Simulation summary

DFT-LDA gives Cu3AgZn2Sn2S8 (P1) (remark: doubtful: it includes the strain energy of another functional's geometry) an E_mix (ref. Cu2ZnSnS4 and Ag2ZnSnS4, both Pmc21) of 3.151 meV atom⁻¹. revM06 gives triclinic Ag3CuS8Sn2Zn2 (P1) (remark: doubtful: it includes the strain energy of another functional's geometry) an E_mix (ref. Cu2ZnSnS4 and Ag2ZnSnS4, both Pmc21) of 6.155 meV atom⁻¹.